Simulation summary

1. Cs8Pb3Sn2S4 (P1): HSE theoretical least direct gap 1.42 eV
2. rubidium ferrite (RbFeO₂) (P2₁/c, #14): r2SCAN+U theoretical least direct gap 3.65 eV
3. silver chromium disulfide (AgCrS₂) (P6₃mc, #186): HSE theoretical least direct gap 2.50 eV
4. tin diselenide (SnSe₂) (C2/m, #12), ISPIN = 1: r2SCAN+rVV10 theoretical least direct gap 1.08 eV [experiment: SnSe2 (CdI2 type, P-3m1): smallest direct gap 1.97 eV (single crystal, 77 K, allowed direct transitions, optical absorption edge)]
5. boron subphosphide (B₆P) (Pmna, #53): HSE theoretical least direct gap 1.45 eV
6. S₁₂Sb₂Sc₂Sn₃ (C2/m, #12): HSE06+D3 theoretical least direct gap 0.58 eV, theoretical band gap with spin-orbit coupling 0.52 eV, density 3.91 g/cm³, energy above competing phases 65 meV/atom
7. Ga₃O₆Y (I4₁/acd, #142): r²SCAN theoretical least direct gap 3.20 eV
8. Zn2ZrO4 (Pbca): r²SCAN theoretical least direct gap 3.08 eV